LDA gives sodium tetrahydroxoborate (P2_1/c) (pressure: 2 GPa) a computed bandgap of 5.08 eV.